Simulation summary

r2SCAN+rVV10 run on NiAg4Sn (space group C2/m) finished: volume = 17 Å³ per atom
optB88-vdW run on W2Mo2Ir3Pt (space group Cmm2) finished: volume = 15 Å³ per atom
PET-OMat-S (machine-learned potential) run on ordered Mg0.25Hg0.75S0.25Te0.75 (space group Amm2, #38) finished: volume = 34 Å³ per atom
MACE-MPA-0 (machine-learned potential) run on Pd7Ir (space group Fm-3m, #225) finished: volume = 15 Å³ per atom